First-principles data

compound	symmetry	case	functional	result
Zr<sub>2</sub>CSn MAX phase (11-20) surface	#194	film 5.1 angstroms in thickness	DFT (r2SCAN)	density of states within about 0.2 eV of the Fermi energy 0.552 states/eV per atom
trigonal Pd<sub>2</sub>TiTe<sub>4</sub>Se<sub>2</sub>	#156	2D sheet, 2 ML	PBE+D3(BJ)	density of states within about 0.2 eV of the Fermi energy 0.541 states/eV per atom
rhombohedral Ga<sub>2</sub>Se<sub>2</sub>Te	#166	-	optB88-vdW	density of states within about 0.2 eV of the Fermi energy 0.295 states/eV per atom
rhombohedral NbTaC<sub>2</sub>	#166	-	DFT-PBE	density of states within about 0.2 eV of the Fermi energy 0.320 states/eV per atom; ⟨v<sub>F</sub>⟩ 7.769 10⁵ m/s